According to r²SCAN+D3(BJ)-ATM, a zirconium-on-barium substitution (Zr_Ba) (6-fold site) in gurimite (V₂Ba₃O₈) (16.7% Zr-doped) has a total magnetization of the cell of 2 μ_B.
At the GGA-PBEsol level, a germanium-on-indium substitution (Ge_In) (site 2 of 2) in In₂GaAl₃P₆ (indium gallium aluminum phosphide) (Pm) (1 out of 4) (remark: doubtful) shows a total magnetization of the cell of 0.173 μ_B and a largest local spin magnetic moment μ_spin of 0.025 μ_B.
According to optB88-vdW+U, a phosphorus-on-sulfur substitution (P_S) (next to 3 Cd and 1 Hg) in Cd₃Hg₂Zn₂S₇ (cadmium mercury zinc sulfide) (R3m) (3.57% P-doped) (remark: doubtful: the moment doesn't fit the electron count, so bands are partly filled on this k-mesh) has a total magnetization of the cell of 0.557 μ_B and a largest local spin magnetic moment μ_spin of 0.102 μ_B.
At the GGA-PBEsol level, a tantalum-on-titanium substitution (Ta_Ti) in Sn₂TiO₄ (tin titanium oxide) (P4₂/mbc) (1 out of 4) (remark: doubtful: the cell isn't fully relaxed) shows a total magnetization of the cell of 0.444 μ_B and a largest local spin magnetic moment μ_spin of 0.159 μ_B.
At the r²SCAN level, a silicon-on-antimony substitution (Si_Sb) in RbSrSb (rubidium strontium antimonide) (P4/nmm) (1 out of 8) shows a total magnetization of the cell of 0.999 μ_B and a largest local spin magnetic moment μ_spin of 0.180 μ_B.
At the r²SCAN level, a gallium-on-titanium substitution (Ga_Ti) in Ba₂ZrTiO₆ (barium zirconium titanium oxide) (Fm-3m) (1 out of 4) (remark: doubtful) shows a total magnetization of the cell of 0.331 μ_B and a largest local spin magnetic moment μ_spin of 0.032 μ_B.
According to r²SCAN, a copper-on-nickel substitution (Cu_Ni) in YbNi₄Cd intermetallic (F-43m) (1 out of 16) (remark: doubtful; 4f moments left out) has a total magnetization of the cell of 5.002 μ_B.
At the HSE level, a molybdenum-on-vanadium substitution (Mo_V) in spinel VMg₂O₄ (1 out of 4) shows a total magnetization of the cell of 5 μ_B and a largest local spin magnetic moment μ_spin of 1.610 μ_B.
According to r²SCAN, S substituting for O (site 1 of 4) in CoP2O7 (C2) (1 in 21) (remark: doubtful) has a total magnetization of the cell of 13 μ_B.
According to DFT-LDA, an iridium-on-silicon substitution (Ir_Si) in ZnSiO₃ ilmenite (1 out of 8) has a total magnetization of the cell of 1 μ_B and a largest local spin magnetic moment μ_spin of 0.561 μ_B.
According to DFT-LDA, Co substituting for Al in AlN (F-43m) (1 in 27) has a total magnetization of the cell of 4 μ_B and a largest local spin magnetic moment μ_spin of 2.650 μ_B.
At the r²SCAN level, a neutral hydrogen vacancy (V_H) in K₂NaCrH₆ (potassium sodium chromium hydride) (Fm-3m) (30-site supercell) shows a total magnetization of the cell of 9.996 μ_B and a largest local spin magnetic moment μ_spin of 3.497 μ_B.
According to BEEF-vdW, an antimony-on-zinc substitution (Sb_Zn) (site 3 of 3) in CdZn₆S₇ (cadmium zinc sulfide) (C2) (1 out of 12) (remark: doubtful) has a total magnetization of the cell of 0.499 μ_B and a largest local spin magnetic moment μ_spin of 0.140 μ_B.
According to rVV10, an aluminum-on-cadmium substitution (Al_Cd) in ordered Mg₀.₅Cd₀.₅I₂ (R-3m) (1 out of 4) (remark: doubtful: the moment doesn't fit the electron count, so bands are partly filled on this k-mesh) has a total magnetization of the cell of 0.556 μ_B and a largest local spin magnetic moment μ_spin of 0.220 μ_B.
At the r²SCAN+rVV10 level, an aluminum-on-cobalt substitution (Al_Co) in Sc₃Co₂Pd intermetallic (P4/mmm) (1 out of 8) (remark: doubtful) shows a total magnetization of the cell of 3.343 μ_B.
At the DD-PBE0 level, neutral antisite selenium on the molybdenum sublattice (Se_Mo) (next to 6 S) in Mo₃WS₄Se₄ (P-6m2) (36-site supercell) (remark: doubtful) shows a total magnetization of the cell of 0.500 μ_B and a largest local spin magnetic moment μ_spin of 0.177 μ_B.
At the optB88-vdW level, an arsenic-on-germanium substitution (As_Ge) (site 1 of 3) in ordered Si₀.₅Ge₀.₅ (P-6m2) (1 out of 24) (remark: doubtful: the moment doesn't fit the electron count, so bands are partly filled on this k-mesh) shows a total magnetization of the cell of 0.557 μ_B and a largest local spin magnetic moment μ_spin of 0.021 μ_B.
At the r²SCAN+D3(BJ) level, a lead-on-gallium substitution (Pb_Ga) in GaIn₅Se₃S₃ (P3m1) (1 out of 4) (remark: doubtful: the moment doesn't fit the electron count, so bands are partly filled on this k-mesh) shows a total magnetization of the cell of 0.559 μ_B and a largest local spin magnetic moment μ_spin of 0.068 μ_B.
At the DFT-LDA level, Te substituting for P (site 2 of 3) in Al5P3AsSb (R3m) (1 in 12) (remark: doubtful) shows a total magnetization of the cell of 0.000 μ_B and a largest local spin magnetic moment μ_spin of 0.000 μ_B.
At the r²SCAN+D3(BJ) level, Zn substituting for Ga in BaGaBO3F2 (P63/m) (1 in 6) shows a total magnetization of the cell of 1 μ_B and a largest local spin magnetic moment μ_spin of 0.125 μ_B.
According to GGA-PBEsol, a neutral lithium vacancy (V_Li) in a sheet of LiSnBr₃ (lithium tin bromide) (20-site supercell) (remark: doubtful) has a total magnetization of the cell of 0.320 μ_B and a largest local spin magnetic moment μ_spin of 0.040 μ_B.
At the SCAN+rVV10 level, a neutral gold vacancy (V_Au) in Fr₄AuBr₃ (francium gold bromide) (Cmmm) (32-site supercell) shows a total magnetization of the cell of 1.001 μ_B and a largest local spin magnetic moment μ_spin of 0.013 μ_B.
At the r²SCAN+rVV10 level, a titanium-on-vanadium substitution (Ti_V) in V₂AlF₉ (vanadium aluminum fluoride) (P-3m1) (1 out of 6) shows a total magnetization of the cell of 11 μ_B and a largest local spin magnetic moment μ_spin of 1.828 μ_B.
According to GGA-PBEsol, a lanthanum-on-tungsten substitution (La_W) in 2H-WS₂ (P6₃/mmc) (1 out of 8) has a total magnetization of the cell of 0.941 μ_B and a largest local spin magnetic moment μ_spin of 0.165 μ_B.
According to SCAN+rVV10, a chromium-on-magnesium substitution (Cr_Mg) in zincblende MgSe (3.7% Cr-doped) has a total magnetization of the cell of 4 μ_B and a largest local spin magnetic moment μ_spin of 3.765 μ_B.
At the r²SCAN level, a neutral hafnium self-interstitial (Hfᵢ) in Hf₃Fe₂In intermetallic (P4/mmm) (24-site supercell) (remark: doubtful) shows a total magnetization of the cell of 3.607 μ_B and a largest local spin magnetic moment μ_spin of 1.140 μ_B.
According to GGA-PBEsol, I substituting for Po in K3TaSe2Po2 (Fmm2) (1 in 8) has a total magnetization of the cell of 0.954 μ_B and a largest local spin magnetic moment μ_spin of 0.425 μ_B.
At the GGA-PBEsol level, an aluminum-on-molybdenum substitution (Al_Mo) in scheelite-type MoSrO₄ (1 out of 4) (remark: doubtful: it relaxed to a cell whose proportions differ from the given one's by over 8%) shows a total magnetization of the cell of 3 μ_B and a largest local spin magnetic moment μ_spin of 0.548 μ_B.
According to GGA-PBEsol, a vanadium-on-gallium substitution in 2H β-GaSe (1 out of 16) has a total magnetization of the cell of 2 μ_B and a largest local spin magnetic moment μ_spin of 2.335 μ_B.
At the GGA-PBEsol level, Ni substituting for Cu (site 2 of 2) in Cu2SnS3 (Cc) (1 in 12) (remark: doubtful) shows a total magnetization of the cell of 0.297 μ_B and a largest local spin magnetic moment μ_spin of 0.146 μ_B.
According to r²SCAN, a tin-on-selenium substitution (Sn_Se) in zincblende HgSe (F-43m) (6.25% Sn-doped) (remark: doubtful: the moment doesn't fit the electron count, so bands are partly filled on this k-mesh) has a total magnetization of the cell of 0.963 μ_B and a largest local spin magnetic moment μ_spin of 0.141 μ_B.
At the r²SCAN+D3(BJ)-ATM level, Bi substituting for S (5-fold site) in BaLaAgS3 (Cmcm) (1 in 18) shows a total magnetization of the cell of 1 μ_B and a largest local spin magnetic moment μ_spin of 0.309 μ_B.